First-principles data

1. monoclinic Sn3Ta2Sc4C3 in C2/c, No. 15: DFT-r2SCAN 3d orbital population per Sc atom (occupied states) 1.9, centre of gravity of the occupied Sc 3d states with respect to the Fermi energy -2.47 eV, 5d orbital population per Ta atom (occupied states) 3.9, 5s orbital population per Sn atom (occupied states) 1.5, centre of gravity of the occupied Sn 5s states with respect to the Fermi energy -7.53 eV, 5p orbital population per Sn atom (occupied states) 2.9
2. orthorhombic TiMnTlS3 in Cmcm, No. 63: DFT-HSE06 calculated direct gap Eg^dir 1.36 eV
3. tetragonal Ta5Ge3 in I4/mcm, No. 140: DFT-r2SCAN compression modulus 215 GPa
4. trigonal IrFeAcO6 in P312, No. 149: r2SCAN+U hole effective mass in the ab plane 5.0 mₑ, hole effective mass along [001] 5.5 mₑ